Task: estimate the PBEsol at r2SCAN's lattice result for the C-As pair (C_O–As_Si) in α-quartz SiO₂ (space group P3₂21) (C1 geometry, q = 0).
Answer: bond length r(C–O) in the defect centre 1.349 Å

Task: estimate the HSE06 hybrid DFT result for Fe on Ga's site in InGaZnO4 (space group P2/m) (Ga and Zn ordered in rows, charge 0, spin 5/2, about Cs symmetry, nucleus: O with 1 Fe at 1.89 Å, 2 Zn at 1.97 Å and 1 Ga at 2.17 Å, 1.89 Å from the atom with the most spin).
Answer: ¹⁷O HFC principal value Aii (lowest in magnitude) -9.19 MHz, ¹⁷O principal hyperfine coupling constant (middle by magnitude) -10.7 MHz, principal component of A(¹⁷O) with the largest absolute value -17.5 MHz and core-polarisation term of the isotropic ¹⁷O HFCC 4.74 MHz